Computed values

r²SCAN run on K₂AgAuH₆ in I4/mmm finished: m_n* parallel to the (001) plane = 0.40 m0, electron mass parallel to the c-axis = 1.9 m0
r²SCAN run on MgV2Rh3 in P4/mmm finished: logarithmic volume derivative of the magnetic moment = 2.03, bulk modulus (K) = 173 GPa
r²SCAN run on Ti3Rh in Immm finished: imaginary dielectric function ε_2 (interband only) at 0.5 eV = 78, imaginary dielectric function ε_2 (interband only) at 0.75 eV = 52, imaginary dielectric function ε_2 (interband only) at 1 eV = 51, imaginary dielectric function ε_2 (interband only) at 1.25 eV = 44, imaginary dielectric function ε_2 (interband only) at 1.5 eV = 35, imaginary dielectric function ε_2 (interband only) at 2 eV = 26
r²SCAN run on BeZnGe₂As₄ in I-4 finished: compression modulus = 73 GPa
HSE run on BaSeF in C2/m finished: calculated direct band gap = 2.98 eV, calculated band gap with SOC = 2.92 eV
r²SCAN run on La2Cu4AuGa3 in P-4m2 finished: ρλ along the worst axis = 23.4 ×10⁻¹⁶ Ω m²
r²SCAN run on Mg3RuO6 in R-3 finished: avg. Bader vol. (Mg) = 4.8 Å^3, avg. Bader vol. (Ru) = 9.1 Å^3, avg. Bader vol. (O) = 13.9 Å^3
r2SCAN + spin-orbit coupling run on K₂PoCl₈ in C2/m finished: r2SCAN band gap with spin-orbit coupling = 2.65 eV